First-principles data

* Os (space group P63/mmc): GGA-PBE elastic Debye temperature θD 475.6 K; vs experimental value: Debye temperature = 500 K (low-temperature value)
* cubic Sr2CuSbO6 (space group Fm-3m), +2% uniaxial strain along [001]: PBE+U net spin moment 0.00 μ_B/atom
* tetragonal PbSrTi2O6 (space group P4mm), -1.5% uniaxial strain along [110]: WC atomic volume 12.0 Å³ per atom
* hexagonal Ge3Si3N8 (space group P-6), +0.5% uniaxial strain along [0001]: HSE06@PBE calculated direct band gap 4.724 eV
* TiSiO4 (space group P-6m2): SevenNet-0+D3(BJ) (machine-learned potential) (remark: without LO-TO splitting) maximum zone-center phonon frequency (no LO-TO splitting) 1192 1/cm
* Na2CoV3O8 (space group R3c): PBE+U lattice parameter along the a axis 5.995 Å, unit cell dimension c 31.80 Å
* hexagonal RuBN2 (space group P-6m2): GGA-PBE DOS(EF) 0.286 states/eV per atom, ⟨vF⟩ 5.199 10⁵ m/s
* trigonal Al3AsSb2 (space group P3m1): GGA-PBEsol lowest zone-center optical phonon frequency (negative if imaginary) 44.52 1/cm